First-principles data

Ga$_{2}$Al$_{6}$N$_{7}$P in P3m1 was studied in DFT-LDA (remark: doubtful: it includes the strain energy of another functional's geometry), where its formation energy equals -1.30 eV per atom.
Ca$_{3}$IrAl$_{3}$Si$_{2}$ in P-62m was studied in PET-OMAD-S (machine-learned potential), where its formation energy equals -0.59 eV per atom.
WCr5 in C2/m was studied in DFT (PBEsol), where its formation energy equals 0.06 eV per atom.
Ba$_{3}$Au$_{3}$In$_{6}$SiGe$_{2}$ in Fmm2 was studied in r2SCAN meta-GGA, where its formation energy equals -0.58 eV per atom.
La$_{2}$Ni$_{3}$Au$_{4}$ in Fmmm was studied in DFT-LDA (remark: doubtful: it includes the strain energy of another functional's geometry), where its formation energy equals -0.49 eV per atom.
MgPb2HgSe4 in I-42m was studied in vdW-DF3-opt1 (remark: doubtful: it includes the strain energy of another functional's geometry), where its formation energy equals -0.47 eV per atom.
Within rev-vdW-DF2, a two-dimensional crystal of Al$_{2}$Si$_{2}$P$_{3}$Br$_{3}$ in P31m (1 layer) is found to have a formation energy of -0.41 eV per atom.
ScMoB$_{2}$ in Amm2 was studied in rev-vdW-DF2 (remark: doubtful: it includes the strain energy of another functional's geometry), where its formation energy equals -0.63 eV per atom.